Within DFT-r2SCAN, hexagonal Ti₆MnAl₂ (space group P6̄2m, hexagonal) is found to have a highest spin moment in any atom-centred sphere of 2.22 Bohr magnetons.
Zn3V2O8 (space group C2/c) was studied in DFT-r2SCAN, where its formation energy relative to the convex hull equals 3 meV per atom, its cohesive energy of the solid equals 4.95 eV per atom and its density equals 4.45 g/cm3. In the lab, Zn3V2O8 (Cmce) shows a density of 5000 kg/m³, or 5 g/cm³.
Within DFT-r2SCAN, tetragonal Li₂CuHfO₄ (space group I4̄m2, tetragonal) is found to have an electron effective mass in the ab plane of 2.0 m0.
Within DFT-r2SCAN, cubic CaY₃Fe (space group Pm3̄m, cubic) is found to have a nearest-neighbour Y–Fe distance of 2.70 Å and a nearest-neighbour Ca–Y distance of 3.82 Å.
Within r²SCAN+rVV10, CsTlRuCl6 (space group P312) is found to have an electron effective mass in the ab plane of 11 m0 and an electron effective mass along the c axis of 3.7 m0.
NaFe2Cl8 (space group C2/m) was studied in r²SCAN+U+rVV10, where its highest spin moment in any atom-centred sphere equals 3.83 Bohr magnetons.
Within DFT-r2SCAN, monoclinic FePdAs₆ (space group C2/m, monoclinic) is found to have a mean Bader atomic volume of iron of 11.4 Å³, a mean Bader atomic volume of palladium of 17.3 Å³ and a mean Bader atomic volume of arsenic of 19.8 Å³.
orthorhombic NiCu (space group Pmmn, orthorhombic) was studied in DFT-r2SCAN, where its on-site magnetic moment m_Ni equals 0.52 Bohr magnetons.
rhombohedral InCrF₆ (space group R3̄, rhombohedral) was studied in r²SCAN+U, where its C15 equals -7.0 GPa.
orthorhombic Sr₂Pd₄Ga₃ (space group Cmce, orthorhombic) was studied in DFT-r2SCAN, where its mean Bader atomic volume of strontium equals 17.6 Å³, its mean Bader atomic volume of palladium equals 22.0 Å³ and its mean Bader atomic volume of gallium equals 16.6 Å³.
Within DFT-r2SCAN, PaO(PO4) (space group C2/c) is found to have a c-axis hole effective mass of 1.5 m0, a hole effective mass perpendicular to the bc plane of 11 m0 and a hole effective mass along the b axis of 12 m0.
C33H34BLiN2O6 (space group P1) was studied in r²SCAN+rVV10, where its occupation n_2p per B atom equals 1.3, its centre of gravity of the occupied B 2p states with respect to the top of the valence band equals -5.11 eV, its occupation n_2p per C atom equals 2.8, its centre of gravity of the occupied C 2p states with respect to the top of the valence band equals -4.50 eV, its occupation n_2p per O atom equals 4.7 and its centre of gravity of the occupied O 2p states with respect to the top of the valence band equals -3.29 eV.
hexagonal SbTeCl (space group P6₃mc, hexagonal) was studied in r²SCAN+rVV10, where its occupation n_5s per Sb atom equals 2.0, its centre of gravity of the occupied Sb 5s states with respect to the top of the valence band equals -8.34 eV, its occupation n_5p per Sb atom equals 2.5, its occupation n_5s per Te atom equals 1.9, its centre of gravity of the occupied Te 5s states with respect to the top of the valence band equals -10.89 eV and its occupation n_5p per Te atom equals 4.1.
rhombohedral Ba₆RhCuAu₂ (space group R3, rhombohedral) was studied in DFT-r2SCAN, where its formation energy from the elements equals -0.4 eV per atom.
Within DFT-r2SCAN, tetragonal ScTiZn₂ (space group P4/mmm, tetragonal) is found to have an EFG Vzz (Sc) of 0.52 ×10²¹ V/m², a scandium electric field gradient (EFG) asymmetry parameter of 0.00, a magnitude of CQ(Sc) of 2.76 MHz, a position of the highest-frequency peak in the scandium NQR spectrum of 0.592 MHz, an EFG Vzz (Ti) of 1.70 ×10²¹ V/m² and a titanium electric field gradient (EFG) asymmetry parameter of 0.00.
Within r²SCAN+rVV10, trigonal Ge₃TeSe₂ (space group P3m1, trigonal) is found to have a bulk modulus divided by modulus of rigidity of 1.46, a longitudinal acoustic velocity of 3.65 km/s, a transverse sound velocity of 2.18 km/s, an average sound speed v_avg of 2.41 km/s, a Debye characteristic temperature of 248 K and a minimum phonon thermal conductivity of 0.53 W/(m K).